{"formula": "surface reaction N2O* → NO* + N* over Ir(111) at a Me-amd coverage of 2.5 per nm²", "case": "1.61 nm² cell, Me-amd: N,N'-dimethylacetamidinate", "xc": "harmonic transition-state theory on optB88-vdW//rev-vdW-DF2", "remark": "the same calculation in rev-vdW-DF2 missed its lab check on clean surfaces' barriers; the barrier may be too high, as the path starts above the reactants' lowest state", "200 °C forward rate constant, log10(k/s⁻¹)": 4.8, "300 °C forward rate constant, log10(k/s⁻¹)": 6.2, "400 °C forward rate constant, log10(k/s⁻¹)": 7.2, "log10 of the site-normalized backward rate constant in s⁻¹ at unit coverages, 300 °C": -2.4, "log₁₀ of the reaction probability per gas-surface collision at 300 °C, without blocking by the layer": -0.6}
{"formula": "non-crystalline In–Ga–Zn oxide with [In]:[Ga]:[Zn] = 2:1:3", "case": "O atom (bonded to 1 In and 3 Zn; 3.44 Å from the defect) at an O vacancy holding one H (charge -1; as H on metal; the missing O was bonded to 2 In and 2 Zn; nearest metals Zn at 1.7 Å, In at 1.8 Å, Zn at 2.0 Å, In at 2.4 Å and In at 3.5 Å)", "xc": "DFT (r2SCAN)", "remark": "not checked against measurements; a learned potential made the glass; it may ionize in a larger cell; metals trap two of the electrons, and in HSE06 such forms are almost never as stable as charge +1; without the cell's charged background, about 0.2 eV higher per unit of positive charge; with the core hole its sign may differ", "O 1s XPS binding energy shift (initial-state approximation) referenced to the mean of all O sites in the defect-free film [eV]": -0.44, "initial-state oxygen 1s core-electron binding energy minus that of the same atom without the defect [eV]": -0.18}
{"formula": "clean m-HfO2(-111)", "case": "O atom (bonded to C, and to Hf of the surface) of intact adsorbed CF3COOH, surface coverage 0.76 nm⁻²", "xc": "PBEsol ΔSCF on r2SCAN+rVV10 geometries", "remark": "not checked against measurements; at best metastable, as a reacted form is lower; a bond of the surface opens", "O 1s BE shift (reference: O attached to C in CF3COOH vapor) [eV]": -2.68}
{"formula": "hydroxylated hexagonal (wurtzite) ZnO(10-10) with terminal OH at 3.0, bridging OH at 3.0 and H2O at 3.0 per nm²", "case": "C atom (in CHO2; bonded to H and 2 O) of reacted HCOOH (split into CHO2 (on Zn) and H (on O)), surface coverage 0.75 nm⁻²", "xc": "HSE06 ΔSCF on r2SCAN+rVV10 geometries", "remark": "other products may be lower; less sure, as electrons probably drifted into a level that the hole pulls down", "C 1s BE (vs. E_vac of the adsorbate-free surface, one-point calibration to experiment) [eV]": 293.52}
{"formula": "alpha-quartz GeO2", "case": "F-Hf pair (F_O–Hf_Ge), charge 0, spin 1/2, about C1 symmetry, nucleus: O with 2 Ge at 1.74 to 1.75 Å, 1.75 Å from the atom with the most spin", "xc": "DD-PBE0 on HSE06 geometries", "remark": "this charge is never the stable one", "¹⁷O isotropic hyperfine coupling constant [MHz]": -34.0, "electron–nuclear dipolar coupling constant T for ¹⁷O (A∥ = A_iso + 2T) [MHz]": -14.2, "nuclear quadrupole coupling constant of ¹⁷O [MHz]": -7.60, "∫(ρ↑ − ρ↓) dV over the atom's Voronoi cell [electrons]": 0.078}
{"formula": "vacuum-separated Hf0.5Zr0.5O2 (100) slab containing 6 cation planes and constructed from the non-centrosymmetric orthorhombic structure (space group Pca2_1)", "case": "polar axis c, Hf and Zr in alternate planes, 1×2 cell, bare, doped with 1 Ta for Hf and 1 N for O per 51 Å² cell, dopants in the outermost cation layer at the face with the lower vacuum level before doping", "xc": "PBEsol on r2SCAN+rVV10 geometries", "remark": "the same calculation in r2SCAN+rVV10 missed its lab check; the doped film is only metastable; the doped film is only metastable with the dopants in the middle", "Ta dopant segregation energy from the center of the film (negative favors segregation) [eV per Ta]": -0.649}
{"formula": "amorphous In-Ga-Zn oxide (In:Ga:Zn = 1:1:4)", "case": "Zn atom (with a share of the trapped electrons; neighbours O at 2.04, 2.07 and 2.11 Å; nearest metal Zn at 2.67 Å; 1.57 Å from the defect) at an O vacancy with one H 3.4 Å away (charge -1; as H on metal; the missing O was bonded to 1 Ga and 2 Zn; the metals nearest to the vacant site are Zn at 1.6 Å, Zn at 1.7 Å, Zn at 2.1 Å, Zn at 2.2 Å and Zn at 3.3 Å)", "xc": "HSE06 on r2SCAN geometries", "remark": "such values missed their lab check; a learned potential made the glass; it may ionize in a larger cell; metals trap two of the electrons, and in HSE06 such forms are almost never as stable as charge +1; includes a lasting rearrangement of the glass", "electric quadrupole interaction constant C_Q(⁶⁷Zn) [MHz]": -13.0, "ηQ": 0.71}
{"formula": "gas-phase protolysis Al(CH3CH(CH3)O)(CH3)2 + N2H4 → Al(CH3CH(CH3)O)(NH2NH)(CH3) + CH4", "xc": "r2SCAN-D4//ωB97X-D3(BJ)", "remark": "the same calculation in ωB97M-V missed its lab check on activation energies", "ΔH‡(298 K) relative to separated reactants on the singlet surface [kJ mol⁻¹]": -0.1}
{"formula": "amorphous ternary oxide containing gallium and zinc in a mole ratio of 2 to 1", "case": "O atom (neighbours Ga at 1.89 Å (which has 4 O), Ga at 1.89 Å (3 O), Zn at 1.97 Å (4 O); 3.04 Å from the defect) at an O vacancy (charge +1; the missing O was bonded to 2 Ga and 1 Zn; nearest metals Ga at 1.8 Å, Zn at 1.9 Å, Ga at 2.2 Å, Ga at 2.7 Å and Zn at 3.3 Å)", "xc": "LAK on r2SCAN geometries", "remark": "a learned potential made the glass; this form is never the stable one in HSE06", "s-like net spin within the atom's PAW radius [electrons]": 0.005, "atomic p spin population (PAW sphere) [electrons]": 0.053}
{"formula": "(0001) β-Si3N4 bearing 6.0 Si-H bonds and 6.0 NH groups per nm²", "case": "etch step (*N)2(*NH)SiH + H2O(g) → (*N)(*NH)SiH(OH) + *NH (H2O breaking the Si-N back bond (to *N)), periodic slab with a lateral area of 1.50 nm²", "xc": "r2SCAN+rVV10", "remark": "this method missed its lab check on barriers", "forward barrier from the adsorbed state [eV]": 1.46, "TS energy relative to isolated reactants [eV]": 1.04, "reverse barrier height [eV]": 0.48, "overall Ea (max. rise from any state to a later state) [eV]": 1.46}
{"formula": "solid Y(C12H22NO2)3 (C12H22NO2 has SMILES CCC(C=C([O-])C(C)(C)C)=NCCOC)", "case": "molecular crystal, space group P21/c, 4 formula units per primitive cell, hypothetical packing copied from the Er analogue", "xc": "r2SCAN+rVV10//rev-vdW-DF2", "remark": "the same calculation in rev-vdW-DF2 missed its lab check on differences between like compounds", "ΔE_sub (static, no vibrations) [kJ mol⁻¹]": 200.4, "latent heat of sublimation at 298 K, estimated by subtracting 2RT from the static energy [kJ mol⁻¹]": 195.5}
{"formula": "monoclinic ZrO2", "case": "C-Ga pair (C_O–Ga_Zr), charge +3, on the O site with 3 Zr at 2.05 to 2.16 Å, atom: O with 1 C at 1.28 Å and 2 Zr at 2.17 to 2.43 Å, 1.3 Å from the defect", "xc": "r2SCAN ΔSCF", "remark": "such values missed their lab check", "O 1s binding energy shift with respect to the corresponding site in the pristine bulk [eV]": 3.41, "O 1s XPS chemical shift vs. the mean of all oxygen sites in the defect-free crystal [eV]": 3.19, "initial-state term of ΔEB(O 1s) (defective minus perfect crystal, same site) [eV]": 2.79, "ΔEB(O 1s) due to final-state effects (vs. the same site in the pristine host) [eV]": 0.62}
{"formula": "diffusion of the pair of substitutional In and a vacancy on Al sites along the Σ5 (310)[001] symmetric tilt grain boundary in L12 Al3Sc", "xc": "DFT (r2SCAN)", "remark": "not checked against measurements", "point-defect segregation energy from bulk Al3Sc (negative if exothermic) [eV]": -1.33}
{"formula": "beta-Ga2O3", "sg": "C2/m", "case": "Ge-Zn pair (Ge_Ga–Zn_Ga), charge +1, spin 1/2, on the Ga site with 4 O at a mean 1.84 Å and the Ga site with 4 O at a mean 1.84 Å, about C1 symmetry, nucleus: Ga with 6 O at 1.93 to 2.07 Å, 2.03 Å from the atom with the most spin", "xc": "PBEsol on HSE06 geometries", "remark": "the sign means little, as η is near 1", "⁶⁹Ga quadrupole coupling constant [MHz]": 10.5}
{"formula": "GaAl3P4", "sg": "P-43m", "case": "Ag at the Ga position, ordered phase of the alloy", "xc": "DD-RSH-CAM", "highest stable defect charge state [e]": 1, "lowest thermodynamically stable charge state [e]": -2}
{"formula": "reactant adduct of the vapor-phase abstraction step ScCl3 + GeH3 → ScCl2 + GeH3Cl", "case": "doublet spin state", "xc": "r2SCAN-D4//ωB97X-D3(BJ)", "remark": "not checked against measurements", "relative enthalpy at 298 K (vs. separated reactants) [kJ mol⁻¹]": -50.3}
{"formula": "α-quartz SiO2", "sg": "P3221", "case": "N-S pair (N_O–S_O), ground-state configuration in each charge state", "xc": "hybrid DFT (HSE06)", "remark": "the supercell may bias an open shell's anisotropy; its two charges lie on unlike sites or axes; not checked against measurements", "Fermi level above EV at which the stable charge state changes between +1 and 0, for a hydrostatic volume change of -1.5% [eV]": 3.050, "Fermi level above EV at which the stable charge state changes between +1 and 0, for a hydrostatic volume change of +1.5% [eV]": 2.849, "ε(+1/0) − E_VBM at -2% biaxial (001) strain [eV]": 3.296, "ε(+1/0) − E_VBM at +2% biaxial (001) strain [eV]": 2.546, "ε(+1/0) − E_VBM for the lowest-energy orientation under [100] uniaxial stress at -1% strain [eV]": 3.061, "ε(+1/0) − E_VBM for the lowest-energy orientation under [100] uniaxial stress at +1% strain [eV]": 2.883}
{"formula": "AlN(0001), with OH on three in four of the top Al atoms and H2O on the rest", "case": "band of the Al-O stretch of OH2 bonded to Al (mixed with the motion of the slab's own bonds; 3 modes per cell), 1.0 nm² cell", "xc": "r2SCAN+rVV10", "remark": "the slab has an unscreened polarization field; noisy force constants", "intensity-weighted band centre (harmonic) [1/cm]": 603, "harmonic frequency with H replaced by D [1/cm]": 592}
{"formula": "mixed adlayer of H2S, SH and H on sphalerite-structure ZnS(110), formed by adsorbing one molecule per top-layer Zn and dissociating a third of the molecules", "case": "band of the Zn-S stretch of SH bonded to Hf and Zn (mixed with the antisymmetric Hf-Cl stretch of Cl bonded to Hf; 2 modes per cell) at the reacting site after the step S-H* + HfCl4 → S-HfCl3* + HCl, lateral cell size 1.2 nm²", "xc": "DFT (PBEsol)", "remark": "not checked against measurements; the product may have lower forms; rough, from few k-points", "IR intensity per cell summed over both in-plane directions [km/mol]": 190}
{"formula": "reactant complex of the gas-phase abstraction Pt(MeCp)(CH3)3 + F → Pt(MeCp)(CH2)(CH3)2 + HF", "case": "doublet spin state", "xc": "ωB97X-D3(BJ)", "interatomic distance R(C-H) for the bond cleaved during the reaction [Å]": 1.10, "Mayer bond order of the reaction's scissile C–H bond": 0.95, "d(F–H) for the bond formed by the reaction [Å]": 2.51, "Mayer bond order (MBO) of the F–H bond created during the reaction": 0.00}
{"formula": "vacuum-separated HfO2 (001) slab containing 6 cation planes and constructed from the non-centrosymmetric orthorhombic structure (space group Pca2_1)", "case": "polar direction c, 1×2 lateral cell, positive face capped with 2 OH⁻ and negative face with 2 H⁺, 2 Lu atoms on the Hf sublattice and 1 vacant O site per 52 Å² cell, dopants confined to the outermost cation layer of the negative-polarity face", "xc": "r2SCAN on r2SCAN+rVV10 geometries", "remark": "the same calculation in r2SCAN+rVV10 missed its lab check; includes a rearrangement of a face with the dopants in the middle", "E_seg(Lu) vs. slab center, negative means segregation is favored [eV per Lu]": -0.138}
{"formula": "MoOCl3I + HI → MoOCl2I2 + HCl (gas-phase protonolysis)", "xc": "transition-state theory with Eckart tunneling on PW6B95-D3(BJ)//ωB97X-D3(BJ)", "remark": "the same calculation in ωB97M-V missed its lab check on rates", "log10 of the bimolecular rate constant in cm³/(molecule·s) at 100 °C (high-pressure limit)": -19.8, "log10 of the bimolecular rate constant in cm³/(molecule·s) at 200 °C (high-pressure limit)": -18.6, "log10 of the bimolecular rate constant in cm³/(molecule·s) at 300 °C (high-pressure limit)": -17.7, "log10 of the bimolecular rate constant in cm³/(molecule·s) at 400 °C (high-pressure limit)": -17.1}
{"formula": "non-crystalline In–Ga–Zn oxide with [In]:[Ga]:[Zn] = 3:1:1", "case": "Zn atom (bonded to 4 O at 1.89 to 2.10 Å), melt-quench model no. 5, without defects", "xc": "LAK on r2SCAN geometries", "remark": "such values missed their lab check; a learned potential made the glass; the sign means little, as η is near 1", "electric quadrupole interaction constant C_Q(⁶⁷Zn) [MHz]": 31.5}
{"formula": "bare hex-La2O3(0001)", "case": "ordered monolayer of the sulfonic acid C12H26O3S (R-SO3H → RSO3* + H*, R = dodecyl, H* on a surface anion), surface density 3.74 molecules per nm², 2 in each cell", "xc": "r2SCAN+rVV10 on rev-vdW-DF2 geometries", "remark": "this kind of calculation missed its lab check; such changes were mostly too negative; includes a rearrangement of the surface", "coating-induced vacuum level shift without band bending [eV]": -1.08}